Computed values

crystal & case & method & remark & equilibrium trap charge state with the Fermi level at E_v of InP [e] & stable charge q at the InP conduction-band edge Fermi level position [e] \\
\hline
P-site vacancy with H added, near the interface of Al2O3 on InP(001) terminated by In & depth 2.0 Å in InP from interface 1, upper cation-terminated InP(001)/Al2O3 interface & HSE & one site in one model; shallow levels aren't counted; the passivant doesn't stay bonded at the defect; includes a wider rearrangement of the stack; its depth differs with its charge & 2 & 0.00 \\